First-principles data

| Formula | Symmetry | Case | Functional | Remark | Result |
|---|---|---|---|---|---|
| amorphous 1:3:6 indium-gallium-zinc oxide | - | Ga atom (neighbours O at 1.80, 1.80 and 1.83 Å; H at 1.69 Å; nearest metal Ga at 3.04 Å; 1.69 Å from the defect) at an O vacancy holding two H (charge +2; as one H on metal and a hydroxyl; the missing O was bonded to 2 Ga and 1 Zn; nearest metals Ga at 1.8 Å, Ga at 1.9 Å, Zn at 2.6 Å, Zn at 3.2 Å and Ga at 3.4 Å) | HSE06 ΔSCF on r2SCAN geometries | not checked against measurements; a learned potential made the glass; without the cell's charged background, about 0.2 eV higher per unit of positive charge | core-level Ga 2p binding-energy shift (relative to its element's mean in the defect-free film) 0.25 eV |
| pseudomorphic Al0.25Ga0.75N on GaN(0001) | - | Ga atom (bonded to 3 N at 1.96 to 2.01 Å; 1.9 Å from the defect's centre; 1.6 Å into the Al0.25Ga0.75N from the interface at the Ga face (0001) of GaN) at an N vacancy (charge 0; spin moment 1 μB; 1.0 Å into the Al0.25Ga0.75N from the interface at the Ga face (0001) of GaN) in a stack | r2SCAN ΔSCF on HSE06 geometries | atoms' shifts narrowly missed their lab check; one small model of the interface; the alloy is an ordered stand-in; the mean of any spin-split line | core-level Ga 2p binding-energy shift (relative to the same atom without the defect) -0.25 eV |
| amorphous 1:4:1 indium-gallium-zinc oxide | - | nearest metal to an H on metal at an O vacancy holding two H (charge 0) | r2SCAN ΔSCF | not checked against measurements; a learned potential made the glass; some sites include a lasting rearrangement of the glass | core-level Ga 2p binding-energy shift (relative to its element's mean in the defect-free film, mean over 11 sites where that is Ga) -0.14 eV; core-level Ga 2p binding-energy shift (relative to its element's mean in the defect-free film, lowest of 11 sites where that is Ga) -0.53 eV; core-level Ga 2p binding-energy shift (relative to its element's mean in the defect-free film, highest of 11 sites where that is Ga) 0.14 eV; scatter (1σ) of the core-level Ga 2p binding-energy shift (over 11 sites where that is Ga) 0.20 eV |
| zinc-blende GaP | - | hydrogen interstitial defect complexed with a vacancy on the phosphorus sublattice, charge +2, atom: Ga with 1 H at 1.63 Å and 3 P at 2.36 Å, 1.6 Å from the defect | HSE06 ΔSCF on r2SCAN geometries | such values missed their lab check, which had only other elements; one k-point can split like atoms by about 0.3 eV | core-level Ga 2p binding-energy shift (relative to the perfect crystal) 0.49 eV |
| amorphous 3:2:1 indium-gallium-zinc oxide | - | Ga atom (neighbours O at 1.87, 1.88, 1.90, 1.91 and 2.15 Å; nearest metal Zn at 3.02 Å), pristine structure from quench run 6 | r2SCAN ΔSCF | not checked against measurements; a learned potential made the glass | core-level Ga 2p binding-energy shift (relative to its element's mean in the defect-free film) -0.12 eV |
| a-GaZnO (Ga:Zn = 5:1) | - | Ga atom (with a share of the trapped electrons; neighbours O at 1.82, 1.85, 1.90 and 1.91 Å; nearest metal Ga at 2.80 Å; 2.4 Å from the defect) at an O vacancy (charge 0; the missing O was bonded to 3 Ga; nearest metals Ga at 1.5 Å, Ga at 1.8 Å, Ga at 2.4 Å, Zn at 3.2 Å and Ga at 3.5 Å) | r2SCAN ΔSCF | not checked against measurements; a learned potential made the glass | core-level Ga 2p binding-energy shift (relative to its element's mean in the defect-free film) 0.04 eV |
| a-InGaO (In:Ga = 1:5) | - | Ga atom (with a share of the trapped electrons; neighbours O at 1.89, 1.91 and 1.94 Å; nearest metal Ga at 2.41 Å; 4.45 Å from the defect) at interstitial H (charge -1; as a hydroxyl; nearest metals Ga at 2.3 Å, Ga at 2.5 Å, Ga at 2.6 Å, Ga at 2.7 Å and Ga at 2.7 Å) | HSE06 ΔSCF on r2SCAN geometries | not checked against measurements; a learned potential made the glass; metals trap two of the electrons, and in HSE06 such forms are almost never as stable as charge +1; includes a lasting rearrangement of the glass; without the cell's charged background, about 0.2 eV higher per unit of positive charge | core-level Ga 2p binding-energy shift (relative to its element's mean in the defect-free film) -0.66 eV |
| amorphous Ga-Zn oxide (Ga:Zn = 1:2) | - | Ga atom (neighbours O at 1.83, 1.84, 2.00 and 2.18 Å; H at 1.63 Å; nearest metal Ga at 2.93 Å; 1.63 Å from the defect) at an O vacancy holding two H (charge 0; as two H on metals; the missing O was bonded to 2 Ga and 1 Zn; nearest metals Zn at 1.7 Å, Ga at 2.3 Å, Ga at 2.3 Å, Zn at 3.4 Å and Ga at 3.4 Å) | LAK ΔSCF on r2SCAN geometries | not checked against measurements; a learned potential made the glass | core-level Ga 2p binding-energy shift (relative to its element's mean in the defect-free film) 0.10 eV |
| non-crystalline Ga2O3 | - | Ga atom (neighbours O at 1.83, 1.92 and 1.96 Å; H at 1.51 Å; nearest metal Ga at 2.85 Å; 1.51 Å from the defect) at interstitial H (charge -1; as H on metal; nearest metals Ga at 1.5 Å, Ga at 2.4 Å, Ga at 3.1 Å, Ga at 3.2 Å and Ga at 3.3 Å) | HSE06 ΔSCF on r2SCAN geometries | not checked against measurements; a learned potential made the glass; usually not the lowest form at this charge; without the cell's charged background, about 0.2 eV higher per unit of positive charge | core-level Ga 2p binding-energy shift (relative to its element's mean in the defect-free film) -0.59 eV |
| Al2O3 on In0.5Ga0.5As(110) | - | Ga atom (bonded to 1 F at 1.92 Å and 3 As at 2.43 to 2.57 Å; bonded to the added F; 1.4 Å into the In0.5Ga0.5As from the interface) at an As dangling bond (backed by two Ga and one In) with added F (charge -2; 1.7 Å into the In0.5Ga0.5As from the interface) in a stack | r2SCAN ΔSCF on HSE06 geometries | atoms' shifts narrowly missed their lab check; one small model of the interface; the alloy is an ordered stand-in; the passivant doesn't stay bonded at the defect; the defect has rebonded away from its first site | core-level Ga 2p binding-energy shift (relative to the same atom without the defect) -1.08 eV |
| α-Al2O3 | R-3c, No. 167 | zirconium replacing aluminum complexed with gallium replacing aluminum, charge +1, atom: Ga with 6 O at 1.88 to 2.10 Å, part of the defect | r2SCAN ΔSCF | such values missed their lab check, which had only other elements | core-level Ga 2p binding-energy shift (relative to Ga on Al's site at charge 0) 0.53 eV; initial-state part of the Ga 2p shift (relative to Ga on Al's site at charge 0) 0.58 eV; final-state (screening) part of the Ga 2p shift (relative to Ga on Al's site at charge 0) -0.05 eV |
| amorphous 2:1:3 indium-gallium-zinc oxide | - | Ga atom (with a share of the trapped electrons; neighbours O at 1.84, 1.87 and 1.90 Å; nearest metal Zn at 2.45 Å; 2.87 Å from the defect) at an O vacancy holding one H (charge -1; as H on metal; the missing O was bonded to 2 In and 2 Zn; nearest metals In at 2.2 Å, In at 2.3 Å, Zn at 2.4 Å, Ga at 2.9 Å and Zn at 3.0 Å) | r2SCAN ΔSCF | not checked against measurements; a learned potential made the glass; it may ionize in a larger cell; metals trap two of the electrons, and in HSE06 such forms are almost never as stable as charge +1; without the cell's charged background, about 0.2 eV higher per unit of positive charge | core-level Ga 2p binding-energy shift (relative to its element's mean in the defect-free film) -0.89 eV |